Calculated properties

Crystal & Space group & System & Method & Remark & Result & lab value \\
\hline
TaRuCoAl & P4mm & at 4 GPa & MACE-MPA-0 (machine-learned potential) & without LO-TO splitting & highest zone-center phonon frequency 352 cm⁻¹ & - \\
Ti7TaSiC3 & Cm & +3% shear strain between [001] and [010] & GGA-PBE & - & density of states within about 0.4 eV of the Fermi level 0.707 states/eV per atom; energy relative to the unstrained cell 0.656 meV/atom; shear stress 0.445 GPa & - \\
NaLiS$_2$ & P$\bar{3}$m1 & - & GGA-PBEsol & - & hole mass (harmonic mean over directions) 1.446 m_e; energy relative to the P63/mmc order 31.26 meV/atom & - \\
3R-tantalum disulphide & R3m & - & DFT-LDA & - & density of states within about 0.2 eV of the Fermi level 0.760 states/eV per atom; mean Fermi velocity 2.799 10⁵ m/s & - \\
SrCaTi$_2$O$_6$ & I$\bar{4}$2m & - & r²SCAN & doubtful & hole mass (harmonic mean over directions) 1.806 m_e & - \\
tantalum monoarsenide & I4$_1$md & - & optB88-vdW & - & formation energy -0.48 eV per atom & - \\
Mn2ZnCuIn8 & P422 & - & MACE-MPA-0 (machine-learned potential) & - & elastic constant C44 20.37 GPa; Poisson's ratio (Hill average) 0.325; longitudinal speed of sound in a polycrystal 3.243 km/s; transverse speed of sound in a polycrystal 1.650 km/s; elastic Debye temperature 199.4 K & - \\
Cd2SeTe & P3m1 & - & r²SCAN & doubtful: it includes the strain energy of another functional's geometry & formation energy -0.64 eV per atom & - \\
InGaS$_2$ & R3m & - & PET-OMAD-S+D3(BJ) (machine-learned potential) & without LO-TO splitting & highest zone-center phonon frequency 333 cm⁻¹ & - \\
high tridymite (silicon(IV) oxide) & - & -2.4% uniaxial strain along [11-20] & r²SCAN & - & mean electron effective mass 0.61 electron masses & SiO2 (amorphous): electron mass 0.5 m_e (film, tunnelling effective mass, thermally grown thin oxide, Fowler-Nordheim tunnelling) \\
FeMn$_3$Zn$_4$ & P4/mmm & +3% biaxial strain in the (001) plane & GGA-PBE & - & computed band gap 0.00 eV & - \\
titanium(IV) oxide-B & - & -3% uniaxial strain along [010] & GGA-PBEsol & - & energy relative to the unstrained cell 8.519 meV/atom; uniaxial stress, positive in tension -7.278 GPa & - \\